DFT results

diamond-cubic Ge, lithium interstitial, defect charge +1, -43m point symmetry, lattice constant taken from experiment | RPBE | mean distance from Li to 4 Ge neighbours (for the defect's Li, 64-site cell, one k-point): 2.540 Å